CaHfPt2Sn (space group I-4m2) / DFT-HSE06 / bulk modulus 114 GPa
WPd4 (space group I4/m) / MACE-MPA-0 (machine-learned potential) / bulk modulus 213 GPa
ordered Cd₀.₄Mg₀.₆S₀.₆Se₀.₄ (space group Imm2) / DFT-PBEsol / bulk modulus 55 GPa
cubic BaF₂, relaxed from the fluorite structure / DFT-PBEsol / bulk modulus 63 GPa; vs measured: bulk modulus = 56.4 GPa (single crystal, 298 K, from single-crystal elastic constants)